First-principles data

[r²SCAN] In3RhIr2Ti2Zr (Amm2): mean Ti–neighbor distance (13 nearest neighbors) = 2.976 angstrom